Calculated properties

CuCr2O4 in I41/amd by PBEsol with ACBN0's U's => average ACBN0 Hubbard U on the p orbitals of the most electronegative anion 6.7 eV
monoclinic NiWO₄ (nickel tungsten oxide) in P2/c by PBEsol with ACBN0's U's => average ACBN0 Hubbard U on the p orbitals of the most electronegative anion 6.3 eV